Simulation summary

When hexagonal LaNi$_{4}$Cu (P$\bar{6}$m2, #187) (+1% uniaxial deformation along [0001]) is calculated with CHGNet 0.3.0 (machine-learned potential), the energy relative to the unstrained cell is 0.554 meV/atom and the uniaxial stress, positive in tension is 1.151 GPa.